## BaErAgSe3 [Cmcm], T = 300 K
r²SCAN+rVV10 results
median free path ℓ of the phonons that carry heat: 25 nm
κ-weighted median phonon speed: 1.8 km/s
median lifetime of heat-carrying phonons: 12 ps